Calculated properties

Compound & Symmetry & System & Functional & Mean lateral strain ε$_{lat}$ [%] \\
\hline
NbWS2Te2 & P3m1 & +0.8% uniaxial strain along [1-100] & PBE+D3(BJ) & -0.152 \\
Au$_3$CdPb & P3m1 & -1.5% [11$\bar{2}$0] uniaxial strain & DFT-PBEsol & 0.742 \\